Computed values

CrMoP2 (P-3m1) by OFR2 (remark: doubtful: it includes the strain energy of another functional's geometry) -> energy per atom referenced to the P-6m2-ordered phase with 12% unlike pairs -2.253 meV per atom